Simulation summary

bilayer NbTe2Br2; r²SCAN+rVV10; normal stiffness: 38.2 GPa/nm; interlayer sliding stiffness: 10.7 GPa/nm; vdW gap between facing atomic planes: 2.327 Å